Within PBEsol on HSE06 geometries, a defect pair of a Se-on-As substitution and a missing Ga atom in zinc-blende gallium arsenide (F-43m) (charge 0, spin 1, about Cs symmetry, nucleus: As with 4 Ga at 2.45 to 2.47 Å, 4.06 Å from the atom with the most spin, mean of 2 alike) (remark: the ground state is unsure) is found to have a quadrupole coupling eQVzz/h of ⁷⁵As of 7.14 MHz and a net spin on the atom (in its Voronoi cell) of 0.042 electrons.